Calculated properties

DFT-r2SCAN run on F diffusion along the Ir(111)/O-terminated α-quartz SiO2(0001) coincidence interface, matched at 13:4 surface cells, rotated by 13.9°, SiO2 strained by -0.4% and -0.4% (remark: this method missed its lab check; an idealized interface) finished: migration barrier of the pair of substitutional F and a vacancy on Ir sites (along [-101]) = 3.16 eV, migration barrier of the pair of substitutional F and a vacancy on Ir sites (along [1-21]) = 3.16 eV